{"compound": "Ta2NbMoB4", "space_group": "Amm2", "system": "neutral B vacancy (site 1 of 3), 24-atom cell, from the pure elements", "method": "HSE06", "remark": "doubtful: it includes the strain energy of another functional's geometry", "formation energy [eV]": 2.45}
{"compound": "tetragonal FeCoHfSi2", "space_group": "I-4m2", "system": "neutral cobalt-on-iron antisite defect (Co(Fe)), vs. pure elements, 25 atoms/cell", "method": "N12", "remark": "doubtful: it includes the strain energy of another functional's geometry", "formation energy [eV]": -0.25}
{"compound": "post-perovskite sodium zinc fluoride", "space_group": "Cmcm", "system": "neutral sodium vacancy (V(Na)), vs. pure elements, 30 atoms/cell", "method": "r²SCAN+rVV10", "remark": "doubtful: it includes the strain energy of another functional's geometry", "formation energy [eV]": 6.21}
{"compound": "Ba2Se3S", "space_group": "P1", "system": "neutral Se vacancy (site 3 of 3), 36-atom cell, from the pure elements", "method": "MACE-MPA-0 (machine-learned potential)", "formation energy [eV]": 0.74}
{"compound": "tetragonal Au4Zn3In", "space_group": "P4/mmm", "system": "neutral zinc vacancy (V(Zn)) (site 2 of 3), vs. pure elements, 32 atoms/cell", "method": "HSE06", "remark": "doubtful: it includes the strain energy of another functional's geometry", "formation energy [eV]": 0.57}
{"compound": "monoclinic Ba3Zn4Ge2", "space_group": "C2/m", "system": "neutral boron at an interstitial site (B(i)), vs. pure elements, 27 atoms/cell", "method": "LDA", "remark": "doubtful: it includes the strain energy of another functional's geometry", "formation energy [eV]": 1.81}
{"compound": "tetragonal Sc2PdCu", "space_group": "P4/mmm", "system": "neutral scandium-on-copper antisite defect (Sc(Cu)), vs. pure elements, 32 atoms/cell", "method": "PBEsol", "formation energy [eV]": 1.56}
{"compound": "Ba2SrB2O6", "space_group": "C2/m", "system": "neutral Ba vacancy, 33-atom cell, from the pure elements", "method": "HSE06", "remark": "doubtful: it includes the strain energy of another functional's geometry", "formation energy [eV]": 9.04}
{"compound": "orthorhombic La2Pd2Cu", "space_group": "Immm", "system": "neutral lanthanum vacancy (V(La)), vs. pure elements, 40 atoms/cell", "method": "SCAN+rVV10", "remark": "doubtful: it includes the strain energy of another functional's geometry", "formation energy [eV]": 2.05}
{"compound": "SiGe", "space_group": "P-1", "system": "neutral Ge vacancy (next to 2 Ge and 2 Si), 32-atom cell, Si-rich", "method": "optB88-vdW", "remark": "doubtful: it includes the strain energy of another functional's geometry", "formation energy [eV]": 2.81}
{"compound": "orthorhombic Ir2AuZn4", "space_group": "Cmmm", "system": "neutral zinc vacancy (V(Zn)) (11-fold site), vs. pure elements, 28 atoms/cell", "method": "PBEsol", "formation energy [eV]": 2.28}
{"compound": "monoclinic La3Pt4Zn4", "space_group": "C2/m", "system": "neutral native lanthanum interstitial (La(i)), vs. pure elements, 33 atoms/cell", "method": "BEEF-vdW", "remark": "doubtful: it includes the strain energy of another functional's geometry", "formation energy [eV]": 2.69}
{"compound": "monoclinic Cd5ZnSe4Te2", "space_group": "Cm", "system": "neutral tellurium vacancy (V(Te)) (next to 2 Cd and 2 Zn), vs. pure elements, 36 atoms/cell", "method": "PET-OMat-S (machine-learned potential)", "formation energy [eV]": 2.35}
{"compound": "rhombohedral MnIn2SnO6", "space_group": "R-3", "system": "neutral copper at an interstitial site (Cu(i)), vs. pure elements, 30 atoms/cell", "method": "r2SCAN", "remark": "not the ground state", "formation energy [eV]": 2.37}
{"compound": "cubic MgPtTe", "space_group": "F-43m", "system": "neutral magnesium vacancy (V(Mg)), vs. pure elements, 24 atoms/cell", "method": "r2SCAN", "formation energy [eV]": 1.23}
{"compound": "Ir5RhAl6", "space_group": "Cmmm", "system": "neutral Rh-on-Ir antisite (site 2 of 3), 36-atom cell, from the pure elements", "method": "HSE06", "remark": "doubtful: it includes the strain energy of another functional's geometry", "formation energy [eV]": -0.39}
{"compound": "tetragonal Ti2Ir", "space_group": "I4/mmm", "system": "neutral iridium vacancy (V(Ir)), 27-atom supercell, Ir-rich conditions", "method": "PBEsol", "formation energy [eV]": 2.95}
{"compound": "Fe13Co3", "space_group": "P4/mmm", "system": "neutral Co vacancy (site 1 of 3), 32-atom cell, Co-rich", "method": "r²SCAN+rVV10", "remark": "doubtful: it includes the strain energy of another functional's geometry", "formation energy [eV]": 3.06}
{"compound": "orthorhombic CdO (cadmium(II) oxide)", "space_group": "Pmmn", "system": "neutral oxygen vacancy (V(O)) (site 1 of 2), 24-atom supercell, Cd-rich conditions", "method": "HSE06", "remark": "doubtful: it includes the strain energy of another functional's geometry", "formation energy [eV]": 0.61}
{"compound": "monoclinic LaPO4 (lanthanum orthophosphate)", "space_group": "P2_1/c", "system": "neutral oxygen vacancy (V(O)) (site 3 of 4), vs. pure elements, 24 atoms/cell", "method": "r²SCAN+rVV10", "formation energy [eV]": 5.08}
{"compound": "Ga2NAs", "space_group": "Pmc21", "system": "neutral As-on-Ga antisite (site 2 of 2), 32-atom cell, from the pure elements", "method": "OFR2", "remark": "doubtful: it includes the strain energy of another functional's geometry", "formation energy [eV]": 1.72}
{"compound": "monoclinic CuZrI6", "space_group": "C2", "system": "neutral zirconium vacancy (V(Zr)), vs. pure elements, 32 atoms/cell", "method": "r²SCAN+D3(BJ)", "formation energy [eV]": 7.13}
{"compound": "trigonal Nb3MoCo8", "space_group": "P3m1", "system": "neutral niobium vacancy (V(Nb)) (next to 12 Co, 1 Mo and 3 Nb), vs. pure elements, 36 atoms/cell", "method": "HSE06", "remark": "doubtful: it includes the strain energy of another functional's geometry", "formation energy [eV]": 1.97}
{"compound": "rhombohedral HgB2SnO6", "space_group": "R-3", "system": "neutral oxygen vacancy (V(O)), vs. pure elements, 40 atoms/cell", "method": "PBEsol", "formation energy [eV]": 4.74}